Simulation summary

At the r2SCAN+rVV10 level, MgHgSeS [R3m] shows a bulk elastic modulus of 55 GPa.
According to r2SCAN+rVV10, YCuTeS [P21/c] has a bulk elastic modulus of 73 GPa.
According to DFT (r2SCAN), Sr2NiPd6 [R-3m] has a bulk elastic modulus of 98 GPa.
At the DFT (r2SCAN) level, Mo3MnC [P4/nmm] shows a bulk elastic modulus of 206 GPa.
At the DFT (r2SCAN) level, La2MnCd2P4 [P21/m] shows a bulk elastic modulus of 68 GPa.
At the r2SCAN+U level, NaCuVF7 [C2/c] shows a bulk elastic modulus of 50 GPa.
According to DFT (r2SCAN), ZnWN2 [P3m1] has a bulk elastic modulus of 272 GPa.
At the DFT (r2SCAN) level, Co3NiAlSi3 [R3] shows a bulk elastic modulus of 221 GPa.